According to DFT-LDA, VSnSe4 in P-3m1 has a density of states within about 0.2 eV of the Fermi level of 0.476 states/eV per atom, a spin polarisation near the Fermi level of 69.81 % and a largest spin moment on one atom of 1.409 μB.
According to DFT-LDA, Sc3V3Tl2C2 in P-4m2 ((110)-plane biaxial strain: +1%, cell clamped out of plane) has a density of states within about 0.2 eV of the Fermi level of 0.627 states/eV per atom, a spin polarisation near the Fermi level of -1.77 % and a largest spin moment on one atom of 1.225 μB.
At the LDA+SOC level, TaMoSe4 in P-6m2 shows a density of states within about 0.2 eV of the Fermi level of 0.409 states/eV per atom.
According to r2SCAN+SOC, CsCl-type InLa in Pm-3m has a density of states within about 0.2 eV of the Fermi level of 0.468 states/eV per atom and a mean Fermi velocity of 4.123 10⁵ m/s.
According to DFT-LDA, a freestanding sheet of MoReS2Te2 has a density of states within about 0.2 eV of the Fermi level of 0.483 states/eV per atom.
According to r2SCAN meta-GGA, Cu6SnSb in Pmm2 (-1.5% uniaxial strain parallel to [001]) has a density of states within about 0.2 eV of the Fermi level of 0.212 states/eV per atom.
At the r2SCAN meta-GGA level, Al4N3P in P3m1 shows a density of states within about 0.2 eV of the Fermi level of 0.035 states/eV per atom.
At the DFT-LDA level, Heusler TiCo2Mn (shear strain of +2.4% between the [110] and [001] directions) shows a density of states within about 0.2 eV of the Fermi level of 0.481 states/eV per atom, a mean Fermi velocity of 2.974 10⁵ m/s, a spin polarisation near the Fermi level of 64.32 % and a largest spin moment on one atom of 3.380 μB.
According to r2SCAN meta-GGA, BiRuAl2O6 in R3 has a density of states within about 0.2 eV of the Fermi level of 0.378 states/eV per atom, a spin polarisation near the Fermi level of -99.98 % and a largest spin moment on one atom of 0.580 μB.
At the DFT-LDA level, CuAuO2 in R-3m (pressurized to 6 GPa) shows a density of states within about 0.2 eV of the Fermi level of 0.902 states/eV per atom and a mean Fermi velocity of 2.745 10⁵ m/s.
According to PBE+D3(BJ), InAuO in Cmme (pressurized to 6 GPa) has a density of states within about 0.2 eV of the Fermi level of 0.117 states/eV per atom.
At the DFT (PBE) level, TaMo3N4 in P-3m1 shows a density of states within about 0.2 eV of the Fermi level of 0.369 states/eV per atom.
According to PW91, PdAu3Sn in P3m1 ((0001)-plane biaxial strain: -2.25%, cell clamped out of plane) has a density of states within about 0.2 eV of the Fermi level of 0.421 states/eV per atom.
According to DFT-LDA, VN in F-43m has a density of states within about 0.2 eV of the Fermi level of 0.952 states/eV per atom and a mean Fermi velocity of 2.511 10⁵ m/s.
According to DFT-LDA, HfTa in R-3m has a density of states within about 0.2 eV of the Fermi level of 1.394 states/eV per atom and a mean Fermi velocity of 5.030 10⁵ m/s.
At the PW91 level, a freestanding sheet of MoVS4 shows a density of states within about 0.2 eV of the Fermi level of 0.525 states/eV per atom.